Computed values

Formula, Symmetry, Case, Theory, Remark, Result
Ti₆Al₂N, "Fm3̄m, #225", "Hf_Ti, substitution level 1/24", PBEsol, -, substitution energy 0.28 eV
As₂SO₂, "C2, #5", -, LDA, -, theoretical E_gap 2.18 eV
Sr3YIr8, Cm, "neutral He interstitial, 36-atom cell", r2SCAN+SOC, -, density of states N(E) averaged over approximately EF ± 0.4 eV 0.772 states/eV per atom
Zr4VC2N3, Imm2, "neutral C-on-N antisite (site 3 of 3), 30-atom cell, from the pure elements", HSE06, doubtful: it includes the strain energy of another functional's geometry, defect formation enthalpy ΔHf 1.53 eV
Lu₆IrTe₂, "P6̄2m, #189", -, LDA, -, theoretical E_gap 0.00 eV
VW2, I4/mmm, "Mn substituting for V, 1 in 9", MACE-MPA-0 (machine-learned potential), -, substitution energy 0.43 eV
IrSnSe, "P2₁/c, #14", "Sb_Sn, substitution level 1/12", r2SCAN, -, "a-axis lattice constant 6.436 angstrom; lattice constant b 6.368 angstrom; cell length c 6.473 angstrom; ⟨dNN⟩ (dopant site, 4-fold coordination) 2.659 angstrom; change in average atomic volume 0.166 %"
Zr₆C₂N₃O, "C2/m, #12", -, MACE-MPA-0 (machine-learned potential), -, bulk modulus K 247 GPa